Within DFT-LDA, α-PbO2-type TiO2 with 1 Sc for Ti and 1 Cl for O in 16 formula units (lowest arrangement found, stress-free) (remark: the same calculation in r2SCAN+rVV10 missed its lab check; the rutile cell can't hold a distortion that may lower it; these methods wrongly put other TiO2 phases below rutile; the α-PbO2-type cell's phonons weren't tested) is found to have a ΔE_tot w.r.t. the rutile-type phase of -10.1 meV per formula unit.

Within DFT-LDA, Zn/F co-substituted anatase TiO2 with 1 Zn on the Ti sublattice and 2 F on the O sublattice per 16 f.u. (most stable configuration found, fully relaxed cell) (remark: the same calculation in r2SCAN+rVV10 missed its lab check; these methods wrongly put other TiO2 phases below rutile) is found to have a ΔE_tot w.r.t. the rutile-type phase of -4.6 meV per formula unit.

an anatase TiO2 supercell of 16 formula units with 2 Ga and 1 W substituting for Ti (most stable configuration found, fully relaxed cell) was studied in DFT (PBEsol) (remark: the same calculation in r2SCAN+rVV10 missed its lab check; these methods wrongly put other TiO2 phases below rutile), where its ΔE_tot w.r.t. the rutile-type phase equals -21.3 meV per formula unit.

Within DFT (PBEsol), anatase TiO2 with 1 Dy for Ti and 1 interstitial H in 16 formula units (lowest arrangement found, stress-free) (remark: the same calculation in r2SCAN+rVV10 missed its lab check; the rutile cell can't hold a distortion that may lower it; these methods wrongly put other TiO2 phases below rutile) is found to have a ΔE_tot w.r.t. the rutile-type phase of -50.8 meV per formula unit.

(Zn, W) co-doped TiO2 in the α-PbO2 structure (1 Zn and 1 W on Ti sites per 16 f.u.) (most stable configuration found, fully relaxed cell) was studied in HSE06 on r2SCAN+rVV10 geometries (remark: the same calculation in r2SCAN+rVV10 missed its lab check; these methods wrongly put other TiO2 phases below rutile; the α-PbO2-type cell's phonons weren't tested), where its ΔE_tot w.r.t. the rutile-type phase equals 2.0 meV per formula unit.

(Y, Sb) co-doped TiO2 in the α-PbO2 structure (1 Y and 1 Sb on Ti sites per 16 f.u.) (most stable configuration found, fully relaxed cell) was studied in r2SCAN+rVV10 (remark: this method missed its lab check; the rutile cell can't hold a distortion that may lower it; these methods wrongly put other TiO2 phases below rutile; the α-PbO2-type cell's phonons weren't tested), where its ΔE_tot w.r.t. the rutile-type phase equals -47.6 meV per formula unit.

anatase TiO2 with 4 Ti replaced by P and 1 Ti vacancy per 16 f.u. (most stable configuration found, fully relaxed cell) was studied in HSE06 on r2SCAN+rVV10 geometries (remark: the same calculation in r2SCAN+rVV10 missed its lab check; the rutile cell can't hold a distortion that may lower it; these methods wrongly put other TiO2 phases below rutile), where its ΔE_tot w.r.t. the rutile-type phase equals -48.0 meV per formula unit.